Task: estimate the r²SCAN result for Th2N2Te [I4/mmm, tetragonal].
Answer: net magnetic moment μ 0.00 μB/atom

Task: estimate the r²SCAN result for SnLiF3 [R3m, rhombohedral].
Answer: volume per atom 13.4 A^3/atom

Q: What does HSE give for CaSnP2Se6 [Pc]?
A: The computed electronic band gap is 2.29 eV.

Q: What does r²SCAN give for SrLaCu2O6 [Fm-3m]?
A: The rms Fermi velocity is 6.64 10⁵ m/s.

Q: What does an independent-particle absorption spectrum (r2SCAN+rVV10, shifted to HSE06's gap) give for GaSbO4 [Cmmm]?
A: The Δn(589 nm) is 0.088, the RI at 589 nm is 1.97 and the computed offset of the absorption edge above E_g is 0.74 eV.

Q: What does r²SCAN give for BiGaPt2Zr2 [P-4m2, tetragonal]?
A: The mass density is 11.06 g cm⁻³, the formation energy with respect to competing phases is -26 meV per atom and the cohesive energy E_c is 5.61 eV/atom.

Task: estimate the GGA-PBEsol result for ScGa [Cmcm].
Answer: net magnetic moment μ 0.00 μB/atom

Task: estimate the phonons alone in r2SCAN, at 300 K result for Pt2LaSrSb2 [P-6m2, hexagonal].
Answer: r2SCAN electron mean free path at 300 K 6.7 nm

Task: estimate the GW (G0W0@r2SCAN) result for rubidium hydroxide (RbOH) [Cmc21, orthorhombic].
Answer: computed electronic band gap 6.80 eV

Task: estimate the Boltzmann equation in PET-MAD, on a structure that the potential relaxed and DFT didn't result for In2Se3 [P31m] (temperature: 300).
Answer: directionally averaged lattice contribution to the thermal conductivity at 300 K (MLFF + BTE) 0.93 W/(m K), phonon thermal conductivity in the direction of highest conductivity at 300 K from Boltzmann transport calculations with an ML potential 1.00 W/(m K), smallest eigenvalue of κ_lat (ML potential, phonon BTE, T = 300 K) 0.80 W/(m K), κ_ph anisotropy ratio (max/min, 300 K, MLFF + BTE) 1.24, direction-averaged LTC in the isotopically pure limit at 300 K (MLP-based phonon BTE) 0.94 W/(m K) and MLIP-BTE average phonon linewidth normalized by frequency at 300 K 3.7 %
When In2Se3 (α1, hexagonal) is measured, the thermal conductivity is 1.05 W/(m K) (300 K, lattice part).

Q: What does r2SCAN+rVV10 give for antimony telluroiodide (SbTeI) [P3m1, trigonal]?
A: The net magnetic moment μ is 0.00 μB/atom.

Q: What does r²SCAN give for Cd4MgCa [P6/mmm, hexagonal]?
A: The volume per atom is 23.8 A^3/atom.